Calculated properties

DFT (PBEsol) run on baddeleyite-type HfO2, (010) surface, 7.8 Å film finished: average nearest-neighbour interatomic distance = 2.008 angstrom, distance between the top and bottom atomic planes of the slab = 6.742 angstrom, closest atom–atom distance = 1.913 angstrom
DFT (r2SCAN) run on ScSn3 in P6_3/mmc, no. 194, point defect Lu(Sc), 16.7% Lu finished: density of electronic states g(E) within roughly 0.4 eV on either side of the Fermi level = 0.543 states/eV per atom